First-principles data

crystal  symmetry  theory  volume [Å³ per atom]
Al2B3P5  Imm2, #44  DFT-PBEsol  14.6